[r²SCAN + spin-orbit coupling] Ca4OCl6 (P6_3mc, hexagonal), electrons in the conduction band: Seebeck coefficient S at T = 900 K and doping concentration 1e+18 cm⁻³ = -802 μV K⁻¹, Seebeck coefficient S at T = 900 K and doping concentration 1e+19 cm⁻³ = -603 μV K⁻¹, Seebeck coefficient S at T = 900 K and doping concentration 1e+20 cm⁻³ = -405 μV K⁻¹, Seebeck coefficient S at T = 900 K and doping concentration 1e+21 cm⁻³ = -208 μV K⁻¹